Computed values

ωB97M-V/SMD//B3LYP-D4 with 12 explicit outer waters run on aqueous [GaF6]³⁻, octahedral, singlet finished: total intrinsic atomic orbital charge on the outer waters = -0.69 e